DFT-HSE06 gives p-type conduction in HoRbS$_2$ [R$\bar{3}$m] a Seebeck coefficient at 600 K (doping 1e+18 per cm³) of 653 μV/K, a Seebeck coefficient at 600 K (doping 1e+19 per cm³) of 455 μV/K, a Seebeck coefficient at 600 K (doping 1e+20 per cm³) of 261 μV/K and a Seebeck coefficient at 600 K (doping 1e+21 per cm³) of 95 μV/K.